First-principles data

| Crystal | Space group | Theory | Net magnetic moment [μB/atom] |
|---|---|---|---|
| Pd₂₀Mg₃Si₆ | Fm3̄m, No. 225 | r²SCAN | 0.0 |
| Pd₁₇LaSr₆ | R3m, No. 160 | r²SCAN | 0.0 |
| YMnFeO4 | P21/c | HSE06 | 0.0 |
| Bi₂Th | P4/nmm, No. 129 | r2SCAN+rVV10 | 0.0 |
| Zr3Si3TeSe2 | Cmm2 | r²SCAN | 0.0 |
| As₄S₄ | C2/c, No. 15 | r2SCAN+D4 | 0.0 |
| Al₁₀Ni₉Ba | P3m1, No. 156 | r²SCAN | 0.0 |
| Zn₃Pd₄Ca₂ | Cmce, No. 64 | r²SCAN | 0.0 |